Computed values

With r2SCAN+U+rVV10 shifted to the HSE06 gap, we obtain for RbCaCoBr5 (C2/c) a n(0) of 1.72, a high-frequency dielectric constant of 2.97, an index of refraction at 589 nm of 1.76, a birefringence in the long-wavelength limit of 0.025, a Δn(589 nm) of 0.028 and an Abbe number of 32.
Calculations on HgUBr6 (P-1) with r2SCAN+U shifted to the HSE06 gap yield a n(0) of 2.05, a high-frequency dielectric constant of 4.19, an index of refraction at 589 nm of 2.15, a birefringence in the long-wavelength limit of 0.140, a Δn(589 nm) of 0.174 and an Abbe number of 12.
Calculations on Rb2VF6 (Immm) with r2SCAN+U shifted to the HSE06 gap yield a n(0) of 1.50, a high-frequency dielectric constant of 2.24, an index of refraction at 589 nm of 1.51, a birefringence in the long-wavelength limit of 0.016, a Δn(589 nm) of 0.017 and an Abbe number of 52.
Calculations on Tl3Ac3US8 (R-3m) with r2SCAN+rVV10 shifted to the HSE06 gap yield a n(0) of 2.21, a high-frequency dielectric constant of 4.88, an index of refraction at 589 nm of 2.29, a birefringence in the long-wavelength limit of 0.055, a Δn(589 nm) of 0.073 and a direct absorption onset at α = 1 μm⁻¹ of 2.68 eV.
With r2SCAN+rVV10 shifted to the HSE06 gap, we obtain for CsHoGeSe3 (P21/m) a n(0) of 2.57, a high-frequency dielectric constant of 6.63, an index of refraction at 589 nm of 3.04, a birefringence in the long-wavelength limit of 0.450, a Δn(589 nm) of 1.264 and a direct absorption onset at α = 1 μm⁻¹ of 1.68 eV.
With r2SCAN+U shifted to the HSE06 gap, we obtain for ZnV3O8 (Cm) a n(0) of 2.60, a high-frequency dielectric constant of 6.77, an index of refraction at 589 nm of 2.19, a birefringence in the long-wavelength limit of 0.218, a Δn(589 nm) of 1.371 and a direct absorption onset at α = 1 μm⁻¹ of 1.91 eV.
With r2SCAN+rVV10 shifted to the HSE06 gap, we obtain for Mg2GeBr6 (P-31m) a n(0) of 2.05, a high-frequency dielectric constant of 4.21, an index of refraction at 589 nm of 2.13, a birefringence in the long-wavelength limit of 0.066, a Δn(589 nm) of 0.075 and an Abbe number of 19.
With r2SCAN+rVV10 shifted to the HSE06 gap, we obtain for RuBi4Br2 (C2/m) a n(0) of 3.37, a high-frequency dielectric constant of 11.4, an index of refraction at 589 nm of 4.08, a birefringence in the long-wavelength limit of 0.263, a Δn(589 nm) of 0.307 and a direct absorption onset at α = 1 μm⁻¹ of 1.39 eV.
Calculations on Au4AtCl3 (Cmm2) with r2SCAN shifted to the HSE06 gap with spin–orbit coupling yield a n(0) of 2.50, a high-frequency dielectric constant of 6.27, an index of refraction at 589 nm of 2.75, a birefringence in the long-wavelength limit of 0.131, a Δn(589 nm) of 0.205 and a direct absorption onset at α = 1 μm⁻¹ of 2.39 eV.
With r2SCAN shifted to the HSE06 gap, we obtain for Ba2CaNpO6 (P21/c) a n(0) of 1.95, a high-frequency dielectric constant of 3.80, an index of refraction at 589 nm of 1.98, a birefringence in the long-wavelength limit of 0.015, a Δn(589 nm) of 0.015 and an Abbe number of 38.
With r2SCAN+rVV10 shifted to the HSE06 gap, we obtain for LaSe2 (P4bm) a n(0) of 3.34, a high-frequency dielectric constant of 11.1, an index of refraction at 589 nm of 2.88, a birefringence in the long-wavelength limit of 0.785, a Δn(589 nm) of 0.071 and a direct absorption onset at α = 1 μm⁻¹ of 1.48 eV.
Calculations on RaFeN3 (Cmcm) with r2SCAN shifted to the HSE06 gap yield a n(0) of 2.92, a high-frequency dielectric constant of 8.52, an index of refraction at 589 nm of 3.67, a birefringence in the long-wavelength limit of 0.754, a Δn(589 nm) of 1.515 and a direct absorption onset at α = 1 μm⁻¹ of 1.93 eV.
Calculations on NaMgAl(SO4)3 (R3c) with r2SCAN shifted to the HSE06 gap yield a n(0) of 1.55, a high-frequency dielectric constant of 2.40, an index of refraction at 589 nm of 1.56, a birefringence in the long-wavelength limit of 0.012, a Δn(589 nm) of 0.012 and an Abbe number of 90.
Calculations on C5H10N2O8Zn (P-1) with r2SCAN+rVV10 shifted to the HSE06 gap yield a n(0) of 1.64, a high-frequency dielectric constant of 2.69, an index of refraction at 589 nm of 1.66, a birefringence in the long-wavelength limit of 0.267, a Δn(589 nm) of 0.295 and an Abbe number of 34.
With r2SCAN+rVV10 shifted to the HSE06 gap, we obtain for TbOAt (P4/nmm) a n(0) of 2.27, a high-frequency dielectric constant of 5.14, an index of refraction at 589 nm of 2.36, a birefringence in the long-wavelength limit of 0.150, a Δn(589 nm) of 0.180 and an Abbe number of 19.
With r2SCAN+rVV10 shifted to the HSE06 gap, we obtain for LiCSO3F3 (P21/c) a n(0) of 1.47, a high-frequency dielectric constant of 2.16, an index of refraction at 589 nm of 1.48, a birefringence in the long-wavelength limit of 0.038, a Δn(589 nm) of 0.039 and an Abbe number of 86.